Relaxed structures from a DFT study of the gas-phase abstraction Co(Me-amd)2 + CH3 → Co(CH3NC(CH2)NCH3)(Me-amd) + CH4; Me-amd: N,N'-dimethylacetamidinate

They can include metastable forms and fragments. Learned potentials proposed many of the starting structures.

A free molecule (8 C, 1 Co, 17 H and 4 N atoms, quintet), relaxed in ωB97X-D3(BJ):
30
pbc="F F F"
Co -0.055 -0.042 -0.12
C -1.732 -1.105 -3.493
H -2.734 -1.535 -3.507
H -1.207 -0.978 -4.442
C -1.11 -0.711 -2.243
N 0.112 -0.178 -2.149
C 0.949 0.063 -3.298
H 0.497 0.772 -4.018
H 1.199 -0.864 -3.85
H 1.898 0.504 -2.961
N -1.691 -0.836 -1.046
C -3.014 -1.384 -0.873
H -3.794 -0.795 -1.392
H -3.264 -1.38 0.198
H -3.094 -2.431 -1.222
C -0.053 2.812 1.595
H 0.855 3.44 1.667
H -0.604 2.906 2.55
H -0.688 3.252 0.811
N 0.237 1.442 1.246
C 0.985 0.641 1.993
C 1.637 1.027 3.295
H 1.277 0.371 4.103
H 1.433 2.069 3.571
H 2.726 0.886 3.225
N 1.105 -0.572 1.464
C 1.873 -1.615 2.099
H 1.824 -2.525 1.483
H 1.492 -1.878 3.104
H 2.943 -1.353 2.21

A free molecule (8 C, 1 Co, 17 H and 4 N atoms, triplet), relaxed in ωB97X-D3(BJ):
30
pbc="F F F"
Co -0.016 0.306 0.518
C 3.626 0.81 0.788
H 4.106 1.668 0.314
H 4.258 0.053 1.256
C 2.283 0.694 0.806
N 1.471 -0.322 1.319
C 2.02 -1.567 1.776
H 1.21 -2.246 2.078
H 2.627 -2.065 0.996
H 2.672 -1.407 2.654
N 1.297 1.511 0.244
C 1.629 2.576 -0.659
H 0.712 3.048 -1.037
H 2.222 3.354 -0.144
H 2.224 2.22 -1.522
C -1.942 1.743 -1.547
H -1.494 1.461 -2.518
H -1.581 2.748 -1.292
H -3.035 1.814 -1.679
N -1.589 0.834 -0.482
C -2.045 -0.41 -0.375
C -3.072 -1.058 -1.259
H -3.847 -1.541 -0.645
H -3.549 -0.337 -1.933
H -2.594 -1.844 -1.865
N -1.406 -1.038 0.609
C -1.524 -2.458 0.841
H -1.024 -3.063 0.061
H -2.579 -2.776 0.892
H -1.061 -2.707 1.806

A free molecule (8 C, 1 Co, 17 H and 4 N atoms, singlet), relaxed in ωB97X-D3(BJ):
30
pbc="F F F"
Co 0.117 0.043 -0.07
C 3.043 0.945 -2.302
H 3.923 0.302 -2.354
H 3.062 1.902 -2.828
C 1.884 0.541 -1.558
N 0.749 1.247 -1.417
C 0.582 2.587 -1.913
H 1.297 3.307 -1.468
H 0.687 2.644 -3.013
H -0.431 2.937 -1.667
N 1.768 -0.587 -0.858
C 2.826 -1.545 -0.674
H 3.229 -1.914 -1.635
H 3.671 -1.143 -0.083
H 2.43 -2.416 -0.131
C -2.604 1.622 0.505
H -2.185 2.533 0.053
H -3.098 1.926 1.445
H -3.384 1.243 -0.182
N -1.541 0.675 0.724
C -1.659 -0.452 1.399
C -2.874 -0.923 2.15
H -2.592 -1.249 3.163
H -3.315 -1.792 1.636
H -3.638 -0.139 2.227
N -0.536 -1.16 1.283
C -0.394 -2.502 1.787
H 0.62 -2.864 1.568
H -0.53 -2.554 2.884
H -1.106 -3.215 1.328

The reactants' complex (9 C, 1 Co, 21 H and 4 N atoms, quintet), relaxed in ωB97X-D3(BJ):
35
pbc="F F F"
Co 0.529 0.134 0.162
C 0.866 -2.527 -1.806
H 1.077 -3.143 -0.92
H -0.058 -2.923 -2.271
H 1.693 -2.693 -2.523
N 0.745 -1.147 -1.403
C 0.449 -0.181 -2.266
C 0.236 -0.428 -3.736
H 0.261 0.502 -4.318
H -0.751 -0.9 -3.878
H 0.994 -1.119 -4.13
N 0.312 0.998 -1.67
C -0.057 2.2 -2.379
H -0.121 3.032 -1.662
H 0.685 2.491 -3.147
H -1.042 2.122 -2.879
C -1.984 -0.092 2.338
H -2.037 -0.923 3.068
H -2.388 0.811 2.834
H -2.661 -0.342 1.508
N -0.654 0.106 1.814
C 0.378 0.416 2.59
C 0.251 0.586 4.082
H -0.484 1.375 4.307
H 1.206 0.847 4.555
H -0.125 -0.345 4.533
N 1.502 0.552 1.898
C 2.771 0.887 2.501
H 3.109 0.134 3.238
H 2.761 1.871 3.006
H 3.537 0.935 1.714
C -2.752 -0.811 -1.303
H -2.092 -1.641 -1.042
H -3.811 -0.988 -1.5
H -2.346 0.202 -1.316
